Calculated properties

According to GGA-PBEsol, a Va_Pd^{0} center in AuPd2Ba5 [Fmmm, No. 69] (32-site supercell, all Δμ = 0 relative to the elemental phases) (remark: doubtful: it relaxed to a cell whose proportions differ from the given one's by over 8%) has an E_form of 1.5 eV.
According to GGA-PBEsol, Re substituting for Ta in TaVO5 [Pnma] (1 in 4) (remark: doubtful: the moment doesn't fit the electron count, so bands are partly filled on this k-mesh) has a total magnetic moment per cell of 1.335 Bohr magnetons and a highest spin magnetic moment among all atomic sites of 0.436 Bohr magnetons.
According to BEEF-vdW, α-Sn [Fd-3m] has a near-Fermi-level density of states (DOS, window half-width ≈ 0.4 eV) of 0.114 states/eV per atom.
According to r2SCAN meta-GGA, a Ge_Si center in CrB-type YSi (site fraction 1/16) has a near-Fermi-level density of states (DOS, window half-width ≈ 0.4 eV) of 0.490 states/eV per atom.